First-principles data

* cubic perovskite CsCaF3 (Pm-3m): GW (G0W0@LDA) calculated minimum direct band gap 10.57 eV
* Sr2PdO3 (#71): TPSS calculated Eg 0.35 eV
* AlB2-type TiB2 (P6/mmm): WC N(E) within ~0.2 eV of EF 0.125 states/eV per atom
* ZrRuPtSi2 (#119): PBE volume 15.8 Å3/atom
* zinc-blende ZnSe (#216), +1% biaxial strain in the (001) plane: GW (G0W0@PBE) calculated minimum direct band gap 2.290 eV; vs experimental value: unstrained ZnSe (zincblende, F-43m): band gap = 2.7 eV (298 K)
* TaTi2B6 (#166): PBEsol theoretical density 7.331 g/cm³, mean nearest-neighbour distance 1.959 angstrom, a-axis length 5.269 angstrom, c 9.653 angstrom, average distance from Ti to its 12 nearest neighbors 2.380 angstrom, average distance from Ta to its 12 nearest neighbors 2.385 angstrom
* ordered Cd0.5Zn0.5S (#115): SCAN calculated minimum direct band gap 1.825 eV
* ordered Cd0.5Zn0.5Se (#115), -2% uniaxial strain along [001]: PBE+D3(BJ) strain energy Es 1.071 meV per atom, tension-positive uniaxial stress -0.635 GPa